| Formula | Symmetry | System | Functional | Remark | Result |
|---|---|---|---|---|---|
| hexagonal La₂O₃ | P3̄m1, #164 | Hᵢ-Hᵢ, charge +2, at a 4-fold site of O, C1 but nearly Cs symmetry, local vibrational mode: the 3rd highest of 6, a bend or wag of H across its bond to O | PBEsol at r2SCAN's lattice | - | harmonic vibrational wavenumber 1180 cm^-1 |
| amorphous SiO2 with 4.1 OH per nm² | - | reaction O-H* + AlMe2(OiPr) → O-AlMe(OiPr)* + CH4 (AlMe2(OiPr) = isopropoxodimethylaluminium) at a full inhibitor layer of acetic acid (bound by AcOH + OH* → C2H3O2* + H2O; 3.4 per nm²), less one molecule per cell,, 1.45 nm² cell, gas at 10 Pa | transition-state theory on optB88-vdW//r2SCAN+rVV10 | not checked against measurements; one patch of a glass that a learned potential made; the slab has a lower form; with estimated vibrations | log10 of the first-order rate constant for reaction of the adsorbed species, in s⁻¹, at 250 °C 6.0 |
| O interstitial in an amorphous In-Ga mixed oxide (In:Ga = 1:1 by moles of metal) | - | - | HISS | a learned potential made the glass; not checked against measurements, and a related check on crystals missed | standard deviation over sites of the Fermi level at which charge states 0 and -2 have equal formation energy 0.19 eV; σ[ε(0/-2) − EV] over sites 0.17 eV |
| an extra Ti atom in amorphous Ta36Si14N50 | - | relaxed from the largest voids, mean over sites | DFT-r2SCAN | a learned potential made the glass | Bader effective charge of Ti at its stable site, positive for electron loss 1.72 e; QTAIM atomic volume of Ti at the equilibrium position 9.2 Å^3; magnetic moment of Ti at rest (not at a saddle point) 0.0 μB; distance from Ti to its nearest neighbor at rest 1.99 Å |
| SiO₂/Si₀.₇₅Ge₀.₂₅(001) strained to Si | - | Si dangling bond (backed by two Si and one Ge, a model of the Pb1 centre) with added OH near the interface, 1.0 Å from interface 1 on the Si₀.₇₅Ge₀.₂₅ side | HISS | one site in one model; the site was built around H, so may be tight; a lower structure may be missing; not checked against measurements | binding energy of OH at the defect relative to a free OH radical (positive if bound), same charge 0 before and after 4.27 eV; binding energy (positive if bound) relative to a free OH radical (Fermi level at the VBM of Si0.75Ge0.25) 4.27 eV; binding energy (positive if bound) relative to a free OH radical (Fermi level at mid-gap of Si0.75Ge0.25) 4.27 eV; binding energy (positive if bound) relative to a free OH radical (Fermi level at the CBM of Si0.75Ge0.25) 4.20 eV |
| the Σ93 (825)[11-2] symmetric tilt grain boundary in fcc Ir | - | - | RPBE | the same calculation in r2SCAN missed its lab check | EGB 1.690 J m⁻² |
| hydroxyl-terminated wurtzite ZnO(0001) with bridging OH at a surface density of 5.6 nm⁻² | - | surface O atom (bonded to H and 2 Zn; accepting an H bond from O; 0.3 Å above the adsorbate-free surface's top heavy atom) beside reacted acetylacetone (enol) (split into C5H7O2 (on Zn) and H (on O)), adsorption density 0.92 nm⁻² | r2SCAN on r2SCAN+rVV10 geometries | the slab has an unscreened polarization field; other products may be lower | atoms-in-molecules (AIM) charge on O in the ground state -1.28 e; Q_Bader of O (final state, incl. core-hole charge) -0.84 e |
| Mg replacing Si at the (110) twin boundary in NiSi with the MnP structure | - | substitutional at the most open Si site, one solute per 0.68 nm² | DFT-r2SCAN | not checked against measurements | segregation energy relative to a substitutional site in bulk NiSi (negative = favorable segregation) 0.00 eV |